Calculated properties

rev-vdW-DF2 predicts that Cr2Se2ClI (Pmm2) (+2% biaxial strain in the (001) plane) has a mean atomic volume of 24.6 A^3/atom. HSE gives ditantalum silicide (Ta<sub>2</sub>Si) (#140) (uniaxial [100] strain of -1.6%) a calculated band gap of 0.00 eV. Measurements on unstrained Ta2Si (I4/mcm) find a band gap of 0 eV (metallic, no gap). r²SCAN gives Ag<sub>3</sub>CrTe<sub>4</sub> (#111) a volumetric mass density of 6.412 g/cm^3 and a mean distance to the closest neighbouring atom of 2.660 Å. Stillinger-Weber (force field) gives Si (C2/m) (+2.4% biaxial strain in the (010) plane) an energy relative to the unstrained structure of 12.26 meV/atom and an avg. in-plane stress (+ = tension) of 3.757 GPa.